1. methylated amorphous SiO2 as a model for SiOCH, with 2.8 Si–CH3 nm⁻² and 1.4 OH nm⁻², reaction O-H* + EtI → O-C2H5* + HI (EtI = iodoethane), 1.45 nm² supercell: r²SCAN+rVV10 (remark: one patch of a glass that a learned potential made; the slab may have a lower form) length of the new C-O bond in the product 1.43 Å